DFT results

According to MACE-MPA-0 (machine-learned potential), Ti2Cr2C3 (C2/m, no. 12) has a formation energy from the elements of -0.57 eV atom⁻¹.

According to r²SCAN, Hf3TiCN2 (I4mm, no. 107) has a formation energy from the elements of -1.40 eV atom⁻¹.

At the LDA level, CaPtSiGe2 (I4mm, no. 107) (remark: doubtful: it includes the strain energy of another functional's geometry) shows a formation energy from the elements of -0.64 eV atom⁻¹.

At the r²SCAN level, ordered In0.2Al0.8P (Cm, no. 8) shows a formation energy from the elements of -0.67 eV atom⁻¹.

At the r2SCAN+rVV10 level, FrGaS2 (C2/c, no. 15) shows a formation energy from the elements of -1.29 eV atom⁻¹.

At the HSE level, HfSiO4 (F-43m, no. 216) shows a formation energy from the elements of -3.24 eV atom⁻¹. Experimentally, HfSiO4 (hafnon (zircon structure), I41/amd) has a formation enthalpy of -2050.6 kJ/mol (298 K, drop solution calorimetry).

At the mBEEF level, WRhAl (P3112) shows a formation energy from the elements of -0.32 eV atom⁻¹.

At the BEEF-vdW level, TiPtZnIn (F-43m, no. 216) shows a formation energy from the elements of -0.37 eV atom⁻¹.

At the r²SCAN level, CaAg2Ga (R-3m) shows a formation energy from the elements of -0.25 eV atom⁻¹.

According to r²SCAN, K4HCl2Br (P2/m, no. 10) has a formation energy from the elements of -1.69 eV atom⁻¹.

According to r²SCAN, LaPtZn (P63/mmc, no. 194) has a formation energy from the elements of -0.96 eV atom⁻¹.

According to GGA-PBEsol, ordered NaAlS1.5Se0.5 (C2, no. 5) has a formation energy from the elements of -1.17 eV atom⁻¹.

At the r2SCAN+SOC level, BaSrAuGe (R3m, no. 160) shows a formation energy from the elements of -0.65 eV atom⁻¹.

At the r²SCAN level, TaRhFe (P63/mmc, no. 194) shows a formation energy from the elements of -0.10 eV atom⁻¹.

According to WC, ZrMnCoGe (F-43m) has a formation energy from the elements of -0.34 eV atom⁻¹.

At the SevenNet-l3i5 (machine-learned potential) level, CaZrSe2 (P63/mmc, no. 194) shows a formation energy from the elements of -1.49 eV atom⁻¹.

At the MACE-MPA-0 (machine-learned potential) level, PdLiIn2 (Fm-3m, no. 225) shows a formation energy from the elements of -0.46 eV atom⁻¹.

According to rSCAN, Hf2ZrNi (P4/mmm) has a formation energy from the elements of -0.20 eV atom⁻¹.

According to GGA-PBEsol, La2CuAuZn4SnGe (Amm2, no. 38) has a formation energy from the elements of -0.51 eV atom⁻¹.

At the RPA@r2SCAN level, Nb2Al (I4/mmm, no. 139) shows a formation energy from the elements of -0.19 eV atom⁻¹.

According to HSE, ordered NaIn0.5Ga0.5Te2 (I-42m, no. 121) has a formation energy from the elements of -0.68 eV atom⁻¹.

At the r2SCAN+rVV10 level, Pb3HfTi2O9 (P4mm, no. 99) (remark: doubtful: it relaxed to a cell whose proportions differ from the given one's by over 8%) shows a formation energy from the elements of -2.66 eV atom⁻¹.

At the rMS-RPBEl level, LuTeCl (P4/nmm, no. 129) shows a formation energy from the elements of -1.50 eV atom⁻¹.

According to MS1, LuCoIn5 (P4/mmm, no. 123) has a formation energy from the elements of -0.26 eV atom⁻¹.